| crystal | space group | case | functional | electron affinity [eV] |
|---|---|---|---|---|
| C₂₆H₂₂Bi₂Br₆S₄ | P-1 | (0 1 0)-oriented surface, outermost layer H, subsurface H, C, H, H, CHS, 2 C (out of C₂Br) and C, from the bulk band edges | HSE06 | 2.7 |
| Ba2PdO3 | Immm | (110) surface, ending in half a plane of O over Ba2PdO2, from the bulk band edges | r2SCAN | 3.3 |